DFT results

When Nb4GaC2As in P-6m2 is calculated with DFT (r2SCAN), the first-neighbor distance r(Nb–C) is 2.20 Å, the first-neighbor distance r(Nb–As) is 2.65 Å and the first-neighbor distance r(Nb–Ga) is 2.81 Å.

When Ba2CuCr2F14 in C2/c is calculated with r²SCAN+U, the first-neighbor distance r(Cr–F) is 1.76 Å, the first-neighbor distance r(Cu–F) is 1.83 Å and the first-neighbor distance r(Ba–F) is 2.58 Å.

We ran r²SCAN+rVV10 on Rb2BaSrBr6 in P2_1/c and found that its first-neighbor distance r(Sr–Br) is 3.02 Å, its first-neighbor distance r(Ba–Br) is 3.17 Å and its first-neighbor distance r(Rb–Br) is 3.39 Å.

We ran DFT (r2SCAN) on Ba2Pt3CuGa4 in P-4m2 and found that its first-neighbor distance r(Cu–Ga) is 2.55 Å, its first-neighbor distance r(Pt–Ga) is 2.55 Å and its first-neighbor distance r(Ba–Pt) is 3.39 Å.

When La4SbP3 in Pmmm is calculated with r²SCAN+rVV10, the first-neighbor distance r(La–P) is 2.98 Å and the first-neighbor distance r(La–Sb) is 3.10 Å.

When C8H10Cl3PTi in P-1 is calculated with r²SCAN+rVV10, the first-neighbor distance r(C–H) is 1.08 Å, the shortest C–C distance is 1.40 Å, the first-neighbor distance r(C–P) is 1.77 Å and the first-neighbor distance r(Ti–Cl) is 2.23 Å.

When Ca8AuIn2 in C2/m is calculated with DFT (r2SCAN), the first-neighbor distance r(Ca–Au) is 3.08 Å and the first-neighbor distance r(Ca–In) is 3.21 Å.

When CuSn2 in I4/mcm is calculated with DFT (r2SCAN), the shortest Cu–Cu distance is 2.72 Å and the first-neighbor distance r(Cu–Sn) is 2.87 Å.